gallium monophosphide, Mg–vacancy complex (Mg_Ga–V_P), charge +1, spin 1/2, about C3v symmetry, nucleus: P with 4 Ga at 2.36 to 2.37 Å, 5.78 Å from the atom with the most spin, mean of 3 alike; r2SCAN on HSE06 geometries (remark: this charge is never the stable one); atomic spin population (Voronoi partitioning): 0.008 electrons
4H-SiC (P63mc), interstitial Pt, 4H polytype, charge +1, spin 1/2, about C1 symmetry, nucleus: C with 3 Si at 1.79 to 2.17 Å and 1 Pt at 1.93 Å, with the most spin; r2SCAN on HSE06 geometries; atomic spin population (Voronoi partitioning): 0.491 electrons
germanium, Ga–vacancy pair (Ga_Ge–V_Ge), at the measured lattice, charge 0, spin 1/2, about Cs symmetry, nucleus: Ge with 4 Ge at 2.45 to 2.48 Å, 5.91 Å from the atom with the most spin, mean of 2 alike; DD-PBE0 on HSE06 geometries (remark: sensitive to the k-mesh); atomic spin population (Voronoi partitioning): 0.025 electrons
monoclinic HfO2 (P21/c), F on O's site next to La on Hf's site, charge +1, spin 1/2, on the O site with 3 Hf at a mean 2.08 Å, about C1 symmetry, nucleus: Hf with 7 O at 2.03 to 2.23 Å, 3.11 Å from the atom with the most spin; r2SCAN on HSE06 geometries; atomic spin population (Voronoi partitioning): -0.004 electrons
hexagonal lanthanum sesquioxide, Zr–vacancy complex (Zr_La–V_O), charge +2, spin 1/2, on the O site with 4 La at a mean 2.39 Å, about C3v symmetry, nucleus: La with 7 O at 2.35 to 2.79 Å, 3.72 Å from the atom with the most spin; r2SCAN on HSE06 geometries; atomic spin population (Voronoi partitioning): 0.030 electrons
zircon (ZrSiO4), Al–H complex (Al_Si–H_i), charge +1, spin 1/2, about C1 symmetry, nucleus: Si with 4 O at 1.62 to 1.63 Å, 3.44 Å from the atom with the most spin; HSE06; atomic spin population (Voronoi partitioning): -0.001 electrons; site-projected net spin of p character (PAW sphere): -0.001 electrons
rutile tin(IV) oxide, Cd replacing Sn (Cd_Sn), charge +1, spin 3/2, about C1 symmetry, nucleus: Sn with 6 O at 2.06 to 2.07 Å, 3.92 Å from the atom with the most spin, mean of 2 alike; DD-PBE0 on HSE06 geometries; atomic spin population (Voronoi partitioning): -0.002 electrons
β-gallium sesquioxide (C2/m, no. 12), F–Li complex (F_O–Li_Ga), charge 0, spin 1/2, on the Ga site with 4 O at a mean 1.84 Å and the O site with 3 Ga at a mean 1.91 Å, about C1 symmetry, nucleus: F with 1 Li at 1.93 Å and 2 Ga at 2.02 to 2.03 Å, part of the defect, 3.01 Å from the atom with the most spin; r2SCAN on HSE06 geometries; atomic spin population (Voronoi partitioning): 0.001 electrons